{"formula": "amorphous In-Ga mixed oxide with a molar In-to-Ga ratio of 2:1", "case": "Ga atom (bonded to 6 O at 1.90 to 2.13 Å), sample 2, generated by quenching, no defect introduced", "xc": "HSE06 on r2SCAN geometries", "remark": "such values missed their lab check; a learned potential made the glass", "⁷¹Ga quadrupole coupling constant (C_Q) [MHz]": 9.1}
{"formula": "4H-carborundum", "case": "defect pair of a P dopant on a C site and a H interstitial (P_C–H_i), 4H polytype, charge 0, Cs symmetry, local vibrational mode: the highest of 3, mainly a stretch of Si-H", "xc": "DFT (r2SCAN)", "kinetic energy distribution (KED) fraction for the H atom in the defect": 0.98, "angle between the c axis and the displacement of the defect H atom [degrees]": 71}
{"formula": "interstitial Cu at the Σ19 (331)[1-10] symmetric tilt grain boundary in diamond-cubic Si", "case": "charge state 0, one solute atom per 0.97 nm²", "xc": "DFT (PBEsol)", "remark": "not checked against measurements", "lowest segregation energy, referenced to an interstitial site in bulk Si (negative values favour segregation) [eV]": -0.23}
{"formula": "gaseous Ga2(C2H4S2)2(Me)2 (C2H4S2 has SMILES [S-]CC[S-])", "case": "from the crystal with space group P-1, 1 formula unit per primitive cell", "xc": "rev-vdW-DF2", "remark": "a free molecule has an imaginary mode", "dipole moment [D]": 0.00, "harmonic frequency of the softest vibrational mode [1/cm]": 13, "mean Ga-S bond length [Å]": 2.350, "mean Ga-C bond length [Å]": 1.964}
{"formula": "an extra La atom in organosilicate glass (SiCOH) with one methyl group to each Si", "case": "Fermi level at mid-gap", "xc": "HSE06 on r2SCAN geometries", "remark": "not checked against measurements; the glass is a bond-switching model; a higher charge may be more stable", "ground-state charge state [e]": 1}
{"formula": "lanthanum-doped zinc blende Ga0.75Sc0.25N, 12.5 at.% on the cation sublattice", "case": "0 GPa, Ga30Sc12La6N48 quasirandom supercell, single configuration", "xc": "r2SCAN+rVV10", "effective coordination number of nitrogen": 3.7, "average length of bonds to N [Å]": 2.013}
{"formula": "H-covered Ge(111)", "case": "reaction SnH4(g) + H* → SnH3* + H2(g) (exchange with a surface group; the two bonds swap partners) at a surface Ge atom, 1.25 nm² cell", "xc": "HSE06-D3(BJ)//r2SCAN+rVV10 with a CCSD(T) cluster correction", "remark": "not checked against measurements", "adsorption energy before reaction (negative if bound) [eV]": -0.25}
{"formula": "CF3COOH adsorbed on hydroxylated m-ZrO2(-111), 4.5 bridging OH nm⁻²", "case": "coverage 0.75 per nm², reacted: split into C2O2F3 (on Zr) and H (on O), 1 O-H bond opened", "xc": "rev-vdW-DF2//r2SCAN+rVV10", "remark": "not checked against measurements; other products may be lower", "E_ads for reactive adsorption from the gas phase (negative if exothermic) [eV]": -1.84}